TiZr2GeO8 (#8), (010) biaxial strain, ε∥ = -3.6%, ε⊥ = 0 / r2SCAN / nearest-neighbor distance averaged over all atoms: 1.855 angstrom / shortest Zr–neighbor distance in the first coordination shell: 1.915 angstrom / first-shell Zr bond distance (max.): 2.167 angstrom
SnNiS3 (#160), strained +2.25% in shear between [1-100] and [11-20] / rev-vdW-DF2 / nearest-neighbor distance averaged over all atoms: 2.415 angstrom / shortest S–neighbor distance in the first coordination shell: 2.316 angstrom / first-shell S bond distance (max.): 2.568 angstrom
Li3AgH8N4 (#82), fixed NaLi3H8N4 cell / PBEsol / nearest-neighbor distance averaged over all atoms: 1.313 angstrom / average nearest-neighbor distance at the 14-coordinate Ag site: 2.606 angstrom
SnBa3S5 (#140), (001) biaxial strain, ε∥ = +3%, ε⊥ = 0 / PBEsol / nearest-neighbor distance averaged over all atoms: 2.759 angstrom / shortest Sn–neighbor distance in the first coordination shell: 2.374 angstrom / first-shell Sn bond distance (max.): 2.374 angstrom
CoN2 (#164), fixed CoO2 cell / rev-vdW-DF2 / nearest-neighbor distance averaged over all atoms: 1.891 angstrom / average nearest-neighbor distance at the 3-coordinate N site: 1.891 angstrom
Ni2Pt2GeSi3 (#6), (001) biaxial strain, ε∥ = +1.6%, ε⊥ = 0 / PBEsol / nearest-neighbor distance averaged over all atoms: 2.351 angstrom / shortest Pt–neighbor distance in the first coordination shell: 2.426 angstrom / first-shell Pt bond distance (max.): 2.954 angstrom
FeS (P4/nmm), +1.6% biaxial strain in the (001) plane, other dimensions held / PBE+D3(BJ) / nearest-neighbor distance averaged over all atoms: 2.177 angstrom / shortest S–neighbor distance in the first coordination shell: 2.177 angstrom / first-shell S bond distance (max.): 2.177 angstrom
AlF3 (#221), (001) biaxial strain, ε∥ = -3%, ε⊥ = 0 / PBEsol / nearest-neighbor distance averaged over all atoms: 1.772 angstrom / shortest F–neighbor distance in the first coordination shell: 1.759 angstrom / first-shell F bond distance (max.): 1.813 angstrom
TiGe2O6 (C2) / PBEsol (remark: doubtful) / nearest-neighbor distance averaged over all atoms: 1.754 angstrom / average nearest-neighbor distance at the 4-coordinate Ge site: 1.753 angstrom
ScSbS3, 2D sheet / PBEsol / nearest-neighbor distance averaged over all atoms: 2.585 angstrom / geometric thickness (center to center of the outermost atoms): 6.133 angstrom / a-axis length: 3.778 angstrom / average distance from the S site to the atoms in its nearest-neighbour shell: 2.675 angstrom
Ga2In2Se3Te (#42), strained +3.6% in shear between [010] and [001] / PBEsol / nearest-neighbor distance averaged over all atoms: 2.641 angstrom / shortest Te–neighbor distance in the first coordination shell: 2.638 angstrom / first-shell Te bond distance (max.): 2.638 angstrom
ordered MoS1.5Se0.5, 2D sheet / PBEsol / nearest-neighbor distance averaged over all atoms: 2.409 angstrom / geometric thickness (center to center of the outermost atoms): 3.271 angstrom / a-axis length: 3.171 angstrom / unit-cell parameter b: 5.487 angstrom / average nearest-neighbor distance at the 6-coordinate Mo site: 2.423 angstrom
GeSe2, 2D sheet, +0.8% in-plane biaxial strain / r2SCAN / nearest-neighbor distance averaged over all atoms: 2.568 angstrom / geometric thickness (center to center of the outermost atoms): 2.964 angstrom / shortest Se–neighbor distance in the first coordination shell: 2.568 angstrom / first-shell Se bond distance (max.): 2.568 angstrom
ideal β-cristobalite GeO2 (#227), fixed TiO2 cell / LDA / nearest-neighbor distance averaged over all atoms: 1.795 angstrom / average nearest-neighbor distance at the 4-coordinate Ge site: 1.795 angstrom
SnZnN2 (#160), fixed ZnGeN2 cell / PBEsol / nearest-neighbor distance averaged over all atoms: 1.929 angstrom / average nearest-neighbor distance at the 4-coordinate Sn site: 2.001 angstrom
ZnGeBr6, 2D sheet / r2SCAN / nearest-neighbor distance averaged over all atoms: 2.512 angstrom / geometric thickness (center to center of the outermost atoms): 2.915 angstrom / a-axis length: 6.483 angstrom / average nearest-neighbor distance at the 6-coordinate Zn site: 2.608 angstrom
YSc5N6 (P-3m1), +2.4% biaxial strain in the (0001) plane, other dimensions held / PBEsol / nearest-neighbor distance averaged over all atoms: 2.298 angstrom / shortest N–neighbor distance in the first coordination shell: 2.290 angstrom / first-shell N bond distance (max.): 2.384 angstrom
ordered RbCl0.6Br0.4 (#71), fixed K5Cl3Br2 cell / PBEsol / nearest-neighbor distance averaged over all atoms: 3.145 angstrom / average nearest-neighbor distance at the 6-coordinate Rb site: 3.188 angstrom
zinc-blende BN, (111) biaxial strain, ε∥ = +3%, ε⊥ = 0 / PBEsol / nearest-neighbor distance averaged over all atoms: 1.563 angstrom / shortest N–neighbor distance in the first coordination shell: 1.563 angstrom / first-shell N bond distance (max.): 1.603 angstrom
AgP2 (#14), strained +4.5% in shear between [001] and [010] / PBE / nearest-neighbor distance averaged over all atoms: 2.310 angstrom / shortest Ag–neighbor distance in the first coordination shell: 2.488 angstrom / first-shell Ag bond distance (max.): 2.863 angstrom
GaInPSb (#6), fixed InGaAsSb cell / PBEsol / nearest-neighbor distance averaged over all atoms: 2.555 angstrom / average nearest-neighbor distance at the 4-coordinate P site: 2.558 angstrom
Hf2PbSiO8 (#6), fixed TiHf2SiO8 cell / r2SCAN / nearest-neighbor distance averaged over all atoms: 1.918 angstrom / average nearest-neighbor distance at the 6-coordinate Pb site: 2.101 angstrom
ZrBa2S4 (#139), (001) biaxial strain, ε∥ = +1%, ε⊥ = 0 / PBEsol / nearest-neighbor distance averaged over all atoms: 2.675 angstrom / shortest Zr–neighbor distance in the first coordination shell: 2.492 angstrom / first-shell Zr bond distance (max.): 2.557 angstrom
α-ZrSi (#62), strained +3.38% in shear between [010] and [100] / PBEsol / nearest-neighbor distance averaged over all atoms: 2.559 angstrom / shortest Zr–neighbor distance in the first coordination shell: 2.675 angstrom / first-shell Zr bond distance (max.): 2.903 angstrom